r²SCAN predicts that substitutional Pb on the Y site in rhombohedral yttrium oxyfluoride has a distance from the Pb atom to its nearest neighbour, O (charge +1) of 2.10 Å, a displacement of the Pb atom from the lattice site (charge +1) of 0.10 Å, a distance from the Pb atom to its nearest neighbour, O (charge 0) of 2.26 Å and a displacement of the Pb atom from the lattice site (charge 0) of 0.08 Å.

HSE predicts that substitutional Pb on the Ba site in rhombohedral barium titanate has a distance from the Pb atom to its nearest neighbour, O (charge +2) of 2.16 Å, a displacement of the Pb atom from the lattice site (charge +2) of 0.74 Å, a distance from the Pb atom to its nearest neighbour, O (charge 0) of 2.50 Å and a displacement of the Pb atom from the lattice site (charge 0) of 0.26 Å.